Formula  Symmetry  Theory  Remark  ΔE_mix vs. P63/mmc TiAuAl and P63/mmc ZrAuAl [meV/atom]
ZrTiAu2Al2  C2/m  DFT (PBEsol)  doubtful: the cell and its end members may not have kept one structure  -1.534